First-principles data

compound; symmetry; functional; ΔH_mix relative to Sr₃GeN₃ (R3̄) and Sr₃SiN₃ (R3̄) [meV per atom]
Sr6SiGeN6; R3; PBEsol; -6.197